First-principles data

- amorphous SiO2 with a surface OH density of 4.1 nm⁻², those unreacted O-H bonds that were held in place (2 per cell) around the step O-H* + SiMe3(OEt) → O-SiMe2(OEt)* + CH4, 1.5 nm² cell: finite-field PBEsol (remark: not checked against measurements; one small patch, and a learned potential made the glass; each bond is taken as a local mode) total IR intensity of their stretching modes before the reaction step (electric field normal to the surface) 22 km/mol